Calculated properties

Formula & Space group & System & Method & Maximum local spin moment [Bohr magnetons] \\
\hline
Ir3In7 & Im-3m & neutral In interstitial, 40-atom cell & HSE & 0.056 \\
LaMnO6Sb(11-20) surface & P312 & 5.1 Å film & vdW-DF-cx & 2.497 \\